Simulation summary

## Cu2Fe4ZrHf3 [P1]
PET-OMat-S (machine-learned potential) results
ΔHf: -0.1 eV atom⁻¹

## CoAuIn2Sb2 [R-3m]
r²SCAN results
ΔHf: 0.0 eV atom⁻¹

## Zn2Ag4Ca [I4/mmm]
vdW-DF-cx results
remark: doubtful: it includes the strain energy of another functional's geometry
ΔHf: -0.2 eV atom⁻¹

## NiSe4S2F2 [Cm]
rev-vdW-DF2 results
ΔHf: -0.5 eV atom⁻¹

## MgLa3AlS7 [P63]
r²SCAN results
ΔHf: -2.2 eV atom⁻¹

## InB3N4 [P3m1]
MACE-MPA-0 (machine-learned potential) results
remark: doubtful: it relaxed to a cell whose proportions differ from the given one's by over 8%
ΔHf: -0.4 eV atom⁻¹

## AlPd2Sr [P6_3/mmc]
PET-OMAD-S (machine-learned potential) results
ΔHf: -0.7 eV atom⁻¹

## Ba4Zn2As2BiSb [Pm]
LDA results
remark: doubtful: it includes the strain energy of another functional's geometry
ΔHf: -0.9 eV atom⁻¹

## Mg4Pd2Ag3 [P-3m1]
AM05 results
remark: doubtful: it includes the strain energy of another functional's geometry
ΔHf: -0.4 eV atom⁻¹

## ordered InP0.125As0.875 [R3m]
r2SCAN+D3(BJ)-ATM results
ΔHf: -0.4 eV atom⁻¹

## 9R perovskite BaSiO3
GGA-PBEsol results
ΔHf: -2.8 eV atom⁻¹
experimental value: BaSiO3 (P212121): formation enthalpy = -1597 kJ/mol (298 K)

## Pd2WHfSi2 [Pmn2_1]
AM05 results
remark: doubtful: it includes the strain energy of another functional's geometry
ΔHf: -0.7 eV atom⁻¹